DFT results

We ran DFT-r2SCAN on U2RuGa8 [P4/mmm, tetragonal] and found that its stiffness coefficient c11 is 193 GPa, its stiffness coefficient c12 is 43.7 GPa, its stiffness coefficient c13 is 63.3 GPa, its stiffness coefficient c33 is 178 GPa, its stiffness coefficient c44 is 73.9 GPa and its stiffness coefficient c66 is 59.7 GPa.
When SrCa2Ti2O7 [I4/mmm, tetragonal] is calculated with DFT-r2SCAN, the stiffness coefficient c11 is 311 GPa, the stiffness coefficient c12 is 81.2 GPa, the stiffness coefficient c13 is 101 GPa, the stiffness coefficient c33 is 298 GPa, the stiffness coefficient c44 is 94.9 GPa and the stiffness coefficient c66 is 97.1 GPa.
We ran DFT-r2SCAN on Pd3CuGa [Cmcm, orthorhombic] and found that its stiffness coefficient c44 is 90.3 GPa, its stiffness coefficient c55 is 45.1 GPa and its stiffness coefficient c66 is 89.4 GPa.
We ran DFT-r2SCAN on Ir4PdB4 [P-1] and found that its stiffness coefficient c44 is 85.7 GPa, its stiffness coefficient c55 is 83.5 GPa, its stiffness coefficient c66 is 58.9 GPa, its stiffness coefficient c14 is 9.6 GPa, its stiffness coefficient c15 is 23.9 GPa and its stiffness coefficient c16 is 1.5 GPa.
When Zr3Rh2IrAl3 [P-62m, hexagonal] is calculated with DFT-r2SCAN, the stiffness coefficient c11 is 225 GPa, the stiffness coefficient c12 is 115 GPa, the stiffness coefficient c13 is 157 GPa, the stiffness coefficient c33 is 173 GPa and the stiffness coefficient c44 is 72.1 GPa.
We ran DFT-r2SCAN on kyawthuite (bismuth antimonate) [C2/c, monoclinic] and found that its stiffness coefficient c11 is 275 GPa, its stiffness coefficient c12 is 67.8 GPa, its stiffness coefficient c13 is 64.0 GPa, its stiffness coefficient c22 is 193 GPa, its stiffness coefficient c23 is 71.1 GPa and its stiffness coefficient c33 is 155 GPa.
We ran r2SCAN+rVV10 on La3AlTe6 [Cmc21, orthorhombic] and found that its stiffness coefficient c11 is 75.3 GPa, its stiffness coefficient c12 is 27.5 GPa, its stiffness coefficient c13 is 28.7 GPa, its stiffness coefficient c22 is 64.7 GPa, its stiffness coefficient c23 is 22.5 GPa and its stiffness coefficient c33 is 67.8 GPa.
We ran DFT-r2SCAN on Ti3Mo3B4 [Amm2, orthorhombic] and found that its stiffness coefficient c44 is 213 GPa, its stiffness coefficient c55 is 200 GPa and its stiffness coefficient c66 is 208 GPa.
When GdRe4Si2 [Pnnm, orthorhombic] is calculated with DFT-r2SCAN, the stiffness coefficient c11 is 331 GPa, the stiffness coefficient c12 is 211 GPa, the stiffness coefficient c13 is 215 GPa, the stiffness coefficient c22 is 365 GPa, the stiffness coefficient c23 is 158 GPa and the stiffness coefficient c33 is 397 GPa.
When CuCo3(PO4)4 [Pm, monoclinic] is calculated with r2SCAN+U, the stiffness coefficient c11 is 107 GPa, the stiffness coefficient c12 is 1.7 GPa, the stiffness coefficient c13 is 44.9 GPa, the stiffness coefficient c22 is 191 GPa, the stiffness coefficient c23 is 1.5 GPa and the stiffness coefficient c33 is 139 GPa.
When Hf4GaC2Te [P-6m2] is calculated with DFT-r2SCAN, the stiffness coefficient c11 is 285 GPa, the stiffness coefficient c12 is 70.4 GPa, the stiffness coefficient c13 is 85.4 GPa, the stiffness coefficient c33 is 277 GPa and the stiffness coefficient c44 is 110 GPa.
When CaRu2GaP [I4mm, tetragonal] is calculated with DFT-r2SCAN, the stiffness coefficient c11 is 219 GPa, the stiffness coefficient c12 is 66.9 GPa, the stiffness coefficient c13 is 82.3 GPa, the stiffness coefficient c33 is 143 GPa, the stiffness coefficient c44 is 50.9 GPa and the stiffness coefficient c66 is 93.8 GPa.
We ran DFT-r2SCAN on HfTi3N2 [Amm2, orthorhombic] and found that its stiffness coefficient c55 is 155 GPa and its stiffness coefficient c66 is 144 GPa.
When Sc8PSe4S3 [R-3m, rhombohedral] is calculated with DFT-r2SCAN, the stiffness coefficient c11 is 161 GPa, the stiffness coefficient c12 is 56.4 GPa, the stiffness coefficient c13 is 64.2 GPa, the stiffness coefficient c33 is 157 GPa, the stiffness coefficient c44 is 73.3 GPa and the stiffness coefficient c14 is -25.1 GPa.
We ran DFT-r2SCAN on LaCo2GeN [Cmcm, orthorhombic] and found that its stiffness coefficient c11 is 214 GPa, its stiffness coefficient c12 is 82.6 GPa, its stiffness coefficient c13 is 108 GPa, its stiffness coefficient c22 is 240 GPa, its stiffness coefficient c23 is 52.5 GPa and its stiffness coefficient c33 is 216 GPa.
We ran DFT-r2SCAN on CoNiSb4 [P2/m, monoclinic] and found that its stiffness coefficient c11 is 139 GPa, its stiffness coefficient c12 is 110 GPa, its stiffness coefficient c13 is 56.0 GPa, its stiffness coefficient c22 is 138 GPa, its stiffness coefficient c23 is 37.4 GPa and its stiffness coefficient c33 is 235 GPa.
When C3H5CuN4S [P21/c, monoclinic] is calculated with r2SCAN+rVV10, the stiffness coefficient c44 is 13.6 GPa, the stiffness coefficient c55 is 11.3 GPa, the stiffness coefficient c66 is 11.7 GPa, the stiffness coefficient c15 is -5.2 GPa, the stiffness coefficient c25 is 2.5 GPa and the stiffness coefficient c35 is -12.6 GPa.
When PtC4O2N2H10Cl2 [P-1, triclinic] is calculated with r2SCAN+rVV10, the stiffness coefficient c45 is -2.5 GPa, the stiffness coefficient c46 is -0.7 GPa and the stiffness coefficient c56 is -1.2 GPa.
When Mg2ScHf3N6 [C2/m, monoclinic] is calculated with DFT-r2SCAN, the stiffness coefficient c46 is 22.7 GPa.
When Ba5Ga4Te4S7 [Imm2, orthorhombic] is calculated with r2SCAN+rVV10, the stiffness coefficient c44 is 9.7 GPa, the stiffness coefficient c55 is 21.0 GPa and the stiffness coefficient c66 is 30.4 GPa.
When Au2RuF8 [P-1] is calculated with r2SCAN+rVV10, the stiffness coefficient c45 is 0.5 GPa, the stiffness coefficient c46 is -2.8 GPa and the stiffness coefficient c56 is 3.4 GPa.
We ran r2SCAN+rVV10 on NiGeS3 [C2/m, monoclinic] and found that its stiffness coefficient c44 is 22.8 GPa, its stiffness coefficient c55 is 6.6 GPa, its stiffness coefficient c66 is 9.3 GPa, its stiffness coefficient c15 is 2.1 GPa, its stiffness coefficient c25 is -2.2 GPa and its stiffness coefficient c35 is -3.1 GPa.
We ran DFT-r2SCAN on BaZn2GaAl [I4mm, tetragonal] and found that its stiffness coefficient c11 is 105 GPa, its stiffness coefficient c12 is 15.0 GPa, its stiffness coefficient c13 is 38.4 GPa, its stiffness coefficient c33 is 81.8 GPa, its stiffness coefficient c44 is 40.8 GPa and its stiffness coefficient c66 is 28.2 GPa.
We ran DFT-r2SCAN on Nb2VSe4 [C2/m, monoclinic] and found that its stiffness coefficient c11 is 147 GPa, its stiffness coefficient c12 is 40.5 GPa, its stiffness coefficient c13 is 41.7 GPa, its stiffness coefficient c22 is 177 GPa, its stiffness coefficient c23 is 51.9 GPa and its stiffness coefficient c33 is 182 GPa.